cubic ordered CuBr₀.₂₅Cl₀.₇₅ in P-43m / r²SCAN / mean atomic volume: 20 Å³ per atom